| Compound | Symmetry | Case | Theory | Result |
|---|---|---|---|---|
| IrTa2 | No. 139 | +2% strain applied along the [001] axis | WC | electronic density of states near the Fermi level (within about 0.2 eV) 0.897 states/eV per atom; mean magnitude of the group velocity on the Fermi surface 4.112 10⁵ m/s; elastic strain energy 5.014 meV atom⁻¹; σ (uniaxial, tension positive) 5.219 GPa |
| IrCu5 | R32 | -2.25% biaxial strain in the (10-10) plane, other dimensions held | HSE | electronic density of states near the Fermi level (within about 0.2 eV) 0.288 states/eV per atom; elastic strain energy 15.15 meV atom⁻¹; average in-plane stress (tensile positive) -9.202 GPa |
| Ca2PtNi3 | R-3m | - | GGA-PBEsol | electronic density of states near the Fermi level (within about 0.2 eV) 0.877 states/eV per atom; shear modulus (VRH average) 53.81 GPa; isotropic Young's modulus in the Voigt–Reuss–Hill (VRH) scheme 140.1 GPa; C11 185.1 GPa; C12 77.41 GPa; C13 82.97 GPa |
| TiTaCo2Al4 | Pmm2 | - | revTPSS | electronic density of states near the Fermi level (within about 0.2 eV) 0.387 states/eV per atom |
| V6MoFe | P4/mmm | - | GGA-PBEsol | electronic density of states near the Fermi level (within about 0.2 eV) 0.989 states/eV per atom |
| SnPbCu2La2 | No. 187 | ε_biax = +1.6% in the (0001) plane, all other strains zero | DFT-LDA | electronic density of states near the Fermi level (within about 0.2 eV) 0.306 states/eV per atom; elastic strain energy 7.700 meV atom⁻¹; average in-plane stress (tensile positive) 3.154 GPa |
| Cu4RhTi | No. 216 | - | WC | electronic density of states near the Fermi level (within about 0.2 eV) 0.763 states/eV per atom |
| Zr3S4SeTe | No. 156 | - | rev-vdW-DF2 | electronic density of states near the Fermi level (within about 0.2 eV) 0.228 states/eV per atom |
| SnCdS2 | No. 38 | - | HSE | electronic density of states near the Fermi level (within about 0.2 eV) 0.081 states/eV per atom |
| AuLa3N3 | No. 123 | - | r²SCAN | electronic density of states near the Fermi level (within about 0.2 eV) 0.254 states/eV per atom |
| GaZn2Cu5 | No. 139 | - | vdW-DF | electronic density of states near the Fermi level (within about 0.2 eV) 0.272 states/eV per atom |
| Sn2NbS5Se | No. 156 | uniaxial strain ∥ [11-20]: -2.25%, transverse dimensions constant | rev-vdW-DF2 | electronic density of states near the Fermi level (within about 0.2 eV) 0.265 states/eV per atom; elastic strain energy 5.058 meV atom⁻¹; σ (uniaxial, tension positive) -3.217 GPa |